Calculated properties

Within r2SCAN on HSE06 geometries, the Sn–In complex (Sn_Hf–In_Hf) in monoclinic HfO2 (P21/c, no. 14) (charge 0, spin 1/2, about C1 symmetry, nucleus: Hf with 7 O at 2.03 to 2.21 Å, 2.14 Å from the atom with the most spin) (remark: a lower, rearranged state exists; the isotropic part lacks core polarization) is found to have an A_iso(¹⁷⁷Hf) of -17.7 MHz and a ¹⁷⁷Hf anisotropic hyperfine parameter b (A∥ = a + 2b) of -0.65 MHz.
The ligand transfer F* + HI → I* + HF, which hands I to a top Sc atom (originally bonded to 5 F) on 5-fold site on the ScF3(100) surface (1.62 nm^2 surface supercell) was studied in r2SCAN+rVV10 (remark: this method missed its lab check on barriers; a barrierless path may exist; a higher saddle may lie on the way; a more strongly bound state lies off this path; the saddle covers only a later part of the step; the saddle may be that of another motion), where its overall barrier including desorption (largest rise from any state to a later one) equals 0.89 eV.
Within r2SCAN+rVV10 on r2SCAN geometries, brittle cleavage along a (111) sheet of Ni solutes occupying Au lattice sites in Au (Fm-3m, no. 225) (3.39 Ni atoms/nm² (1 per 4 primitive surface cells), charge-neutral supercell, cleaved between atomic layers 2.38 Å apart) (remark: the same calculation in r2SCAN missed its lab check) is found to have an E_seg per Ni atom (bulk → relaxed cleavage surface, negative values weaken cohesion) of 0.41 eV and a relative change in relaxed cleavage energy compared with the pristine crystal of 9.1 %.
an adatom of N on free-standing monolayer ZrNCl (β) was studied in r2SCAN+rVV10 (remark: the same atoms are lower as another defect; not checked against measurements), where its neutral defect formation energy referenced to N2 gas equals 4.88 eV.